At the r2SCAN+rVV10//rev-vdW-DF2 level, the reaction Rh(cyclo[CCH2CH2CHCHCH2CH2CH])(Cp)* → Rh(Cp)* + cyclo[CCH2CH2CHCHCH2CH2CH]* on Rh(100) (remark: the same calculation in rev-vdW-DF2 missed its lab check; an adsorbate's ring lies on the surface, and has nearly left its metal; the barrier may be too low, as DFT didn't follow the whole path; the barrier may be far too high, as the path may not begin at the reactant's lowest pose) shows an activation barrier from the adsorbed reactant of 0.94 eV.

According to rev-vdW-DF2, the reaction Ru(C6H6)(chd)* → Ru(cyclo[CH2CHCHCHCHCH])(C6H6)* + H* on Ru(10-15) (chd: 1,3-cyclohexadiene) (remark: this method missed its lab check; an adsorbate's ring lies on the surface, and has nearly left its metal; DFT didn't follow the whole path) has an activation barrier from the adsorbed reactant of 0.42 eV.

At the optB88-vdW//rev-vdW-DF2 level, the surface reaction Ir(C2H4)(ads) → Ir(ads) + C2H4(ads) on Ir(111) (N precoverage 5.8 nm⁻²) (1.03 nm² surface supercell) (remark: the same calculation in rev-vdW-DF2 missed its lab check on clean surfaces' barriers; the surface itself rearranges; only an estimate, as no saddle converged) shows an activation barrier from the adsorbed reactant of 1.94 eV and a reverse activation barrier from the separately adsorbed products of 1.39 eV.

At the optB88-vdW//rev-vdW-DF2 level, the loss of one H atom from adsorbed N2H4 to the Mo(321) surface, leaving NH2NH* and H*, at a chlorine precoverage of 7.2 atoms per nm² (1.11 nm² surface supercell) (remark: the same calculation in rev-vdW-DF2 missed its lab check on clean surfaces' barriers) shows an activation barrier from the adsorbed reactant of 0.77 eV, a reverse activation barrier from the separately adsorbed products of 1.22 eV and an energy of the transition state less that on the clean surface, both relative to the gas of 0.16 eV.